DFT results

Q: What does GW (G0W0 from HSE06) give for CdMgS2 in #160 (+0.5% uniaxial strain along [0001])?
A: The calculated band gap Eg is 3.53 eV.